| Crystal | Symmetry | System | Theory | Remark | Result |
|---|---|---|---|---|---|
| Al5CuMn4 | P4/mmm | Al_Mn[0] defect (site 2 of 2), 40-site supercell, all Δμ = 0 relative to the elemental phases | PET-OMat-S (machine-learned potential) | - | defect formation enthalpy ΔHf 0.61 eV |
| TiCu2Ag2S4 | I-42m | Al_Ti defect, sublattice concentration 1/4 | r2SCAN meta-GGA | - | a-axis length 5.519 Å; lattice parameter c 11.75 Å; doped-site bond distance d_avg, averaged over the 4 nearest neighbours 2.278 Å; ΔV/V (per-atom volumes) 0.184 % |
| SnTi4C2Se | P-6m2 | Hf_Ti defect (site 1 of 2), sublattice concentration 1/16 | r²SCAN+D3(BJ)-ATM+SOC | doubtful: it includes the strain energy of another functional's geometry | substitution energy E_sub 0.15 eV |
| Fe2RuScC | P4/mmm | Ru_Fe[0] defect, 30-site supercell, all Δμ = 0 relative to the elemental phases | DFT (PBEsol) | doubtful | defect formation enthalpy ΔHf 0.05 eV |
| Zn2NiSr2P3 | P63/mmc | Zr_Sr defect, sublattice concentration 1/12 | MACE-MPA-0 (machine-learned potential) | - | substitution energy E_sub 0.53 eV |
| Ba2Au3Sn4Bi | P-4m2 | neutral Ba vacancy, 30-atom cell | DFT (PBEsol) | - | density of states within about 0.4 eV of the Fermi energy 0.406 states/eV per atom |
| AlSCl | - | neutral Cl-on-S antisite in a sheet, 36-atom cell | HSE06 hybrid DFT | doubtful | electron affinity (EA) 4.16 eV |
| AuV8Ta3 | P3m1 | Va_V[0] defect (site 3 of 4), 36-atom supercell | OFR2 | - | density of states within about 0.4 eV of the Fermi energy 1.078 states/eV per atom |
| Heusler GaCo2Nb | - | (110) face, 4.2 Å thick layer | PBEsol+DMFT | - | highest long-lived on-site d-electron moment in the paramagnetic (PM) phase 0.200 μ_B; largest instantaneous d-shell magnetic moment 1.749 μ_B; quasiparticle mass renormalisation 1.315 |
| PbCdI4 | C2/m | - | PET-OMat-S+D3(BJ) (machine-learned potential) | - | atomic volume 38.9 Å³ per atom |
| IrF4 | Fdd2 | (100) face, 14.0 Å thick layer | DFT (PBEsol) | - | surface energy γ 0.60 J/m² |
| InTi2N MAX phase | - | Mg_Ti defect, sublattice concentration 1/16 | DFT (PBEsol) | - | density of states within about 0.4 eV of the Fermi energy 0.507 states/eV per atom |